1. cubic LiEu2(CN2)Br3 (Fd-3m): DFT-r2SCAN Pugh's ductility index (B/G) 2.62, longitudinal elastic wave velocity (v_l) 3.52 km s⁻¹, shear-wave speed c_s 1.77 km s⁻¹, v_m 1.99 km s⁻¹, T_D 214 K, minimum lattice contribution to the thermal conductivity 0.51 W/(m K)
2. monoclinic Cu6Zn2Al (C2/m): DFT-r2SCAN DOS at E_F 0.26 per eV per atom
3. Rb3Pm2HoTe6 (C2/m): r²SCAN+rVV10 (remark: 4f levels left out) E_hull 2 meV per atom, density 5.42 g/cm^3
4. monoclinic Zr5S2 (C2/c): DFT-r2SCAN ΔE_f -1.01 eV/atom
5. monoclinic Sr2GaRuO6 (C2/m): DFT-r2SCAN average Bader volume of Sr 15.3 Å^3, average Bader volume of Ga 6.7 Å^3, average Bader volume of Ru 9.5 Å^3, average Bader volume of O 12.0 Å^3
6. cubic Rb2NaAlH6 (Fm-3m): DFT-r2SCAN density of states effective mass for electrons 0.40 m₀, effective DOS N_c (T = 300 K) 6.3e+18 per cm³, energy separation to the next conduction band 3.62 eV, m_h* 1.2 m₀, m_dh* 2.5 m₀, valence-band effective DOS at 300 K 9.7e+19 per cm³
7. monoclinic Ca2SnRuO6 (P21/c): DFT-r2SCAN n(O 2p) per atom summed over filled states 5.1, O 2p-band center vs. VBM (occupied states) -3.90 eV
8. tetragonal Hf3TaRh2 (P4/mmm): DFT-r2SCAN (remark: metallic, and in good metals electrons carry most of the heat) Wiedemann–Franz estimate of the electron thermal conductivity in PBEsol at 300 K 28 W/(m K), Pugh's ductility index (B/G) 3.03, longitudinal elastic wave velocity (v_l) 4.23 km s⁻¹, shear-wave speed c_s 2.03 km s⁻¹, v_m 2.28 km s⁻¹, T_D 259 K, minimum lattice contribution to the thermal conductivity 0.67 W/(m K)
9. orthorhombic DyPdAl: DFT-r2SCAN unscreened plasma energy of the conduction electrons 3.57 eV, minimum unscreened ħω_p over polarizations 2.84 eV, lowest plasmon excitation energy 14.32 eV, plasmonic FOM (−Re ε/Im ε) at 633 nm 0.18, total solar absorptance of an opaque surface 40 %, light transmittance τ_v of a 10 nm layer 25 %
10. orthorhombic Hf2Zn3Ga3 (Pmmm): DFT-r2SCAN ρλ product along the least favorable axis 17.7 ×10⁻¹⁶ Ω m²
11. MnP5O15 (P21/m): r²SCAN+U+rVV10 magnetisation μ_0M 0.17 T
12. rhombohedral ordered Cs0.625K0.375Cl (R-3m): DFT-HSE06 calculated minimum direct energy gap 6.15 eV, calculated band gap in the presence of spin-orbit coupling 6.08 eV
13. hexagonal BaRh2Sn (P63/mmc): DFT-r2SCAN cell volume per atom 25.3 Å^3/atom
14. orthorhombic LuScO3 (Pnma): DFT-HSE06 calculated energy band gap 6.41 eV
15. monoclinic Ca8Mg2Zn (C2/m): DFT-r2SCAN C46 2.1 GPa
16. Sr3SeS2 (Immm): r²SCAN+rVV10 shifted to the HSE06 gap photon energy at which the direct absorption coefficient reaches 1 μm⁻¹ 3.76 eV, calculated E_onset − E_g 0.52 eV, photon energy at which the direct absorption coefficient reaches 10 μm⁻¹ 3.97 eV, optical absorption coefficient for vertical transitions at a wavelength of 589 nm 0.00 per μm, ideal solar cell efficiency η (thickness L = 0.5 μm, direct absorption) 0.4 %